{"formula": "NaAgI6", "sg": "P-1", "case": "+1.5% biaxial strain in the (001) plane, other dimensions held", "xc": "GGA-PBEsol", "E_strained − E_unstrained [meV atom⁻¹]": 1.280, "average in-plane normal stress (+ tensile, − compressive) [GPa]": 0.353}